At the r2SCAN meta-GGA level, PbSi (P6$_3$mc) (under an applied pressure of 2 GPa) shows a volume per atom of 28.7 Å^3/atom. According to r2SCAN meta-GGA, scandium aluminum nitride (Sc$_2$AlN$_3$) (P$\bar{3}$m1) has an electron band mass of 0.34 mₑ.